Computed values

AgHgPd2 (C2/m, monoclinic) by DFT-PBE => ⟨d_NN⟩ (Hg site, 12-fold coordination) 2.904 Å